r2SCAN+rVV10 predicts that BaSnO2 (P4mm) has a calculated bandgap of 1.1 eV.

PET-OMat-S (machine-learned potential) predicts that Zn2TeSe (R-3m) has a V/N of 22 Å³ per atom.

GGA-PBE predicts that Ta3GeS4O (P-6m2) has a density ρ of 7.234 g/cm^3, an average nearest-neighbor distance of 2.350 Å, a lattice parameter a of 7.403 Å, a c lattice constant of 3.675 Å and a mean distance between the tantalum site and the 5 closest atoms of 2.566 Å.

r²SCAN predicts that zinc-blende InN has a Voigt–Reuss–Hill shear modulus of 55.26 GPa, a VRH Young's modulus of 146.4 GPa, a second-order elastic constant C11 of 177.5 GPa, a second-order elastic constant C12 of 119.7 GPa, a second-order elastic constant C44 of 85.12 GPa and a polycrystalline Poisson's ratio ν (Hill average) of 0.324.